Calculated properties

Compound; Space group; Case; Method; Remark; Spin population summed over all Hf atoms [electrons]; Spin population summed over all O atoms [electrons]; Spin population summed over all Ti atoms [electrons]
HfO2 (hafnium oxide); Pca2_1; Ti substituting for Hf adjacent to a native O interstitial (Ti_Hf–O_i), charge state +1, total spin 1/2, approximate point group C1; r²SCAN on HSE06 geometries; "this charge is never the stable one; the electron may be partly the host's own"; 0.00; 1.02; -0.01